Computed values

Ba₈Sb₄OH₂ in I4/mmm, No. 139 by GGA-PBEsol => formation energy per atom -1.23 eV per atom
ZrTiH2 in Pm by MS2 (remark: doubtful: it includes the strain energy of another functional's geometry) => formation energy per atom -0.44 eV per atom
strontium calcium ruthenium oxide SrCaRu₂O₆ in Amm2, No. 38 by SevenNet-0 (machine-learned potential) => formation energy per atom -1.79 eV per atom
PtGeSeTe in P4/mmm, No. 123 by GGA-PBEsol => formation energy per atom -0.14 eV per atom
Pt₄S₃Se₅ in P3m1, No. 156, P3m1 order with 12% unlike pairs by SCAN (remark: doubtful: it includes the strain energy of another functional's geometry) => formation energy per atom -0.51 eV per atom
tantalum niobium nitride TaNbN₂ in P3m1, No. 156 by LDA => formation energy per atom -1.31 eV per atom
copper chromium gallium oxide Cu₂Cr₃GaO₈ in R3̄m, No. 166 by PBE+U => formation energy per atom -1.90 eV per atom
AlBN2 in Amm2 by LDA (remark: doubtful: it includes the strain energy of another functional's geometry) => formation energy per atom -1.21 eV per atom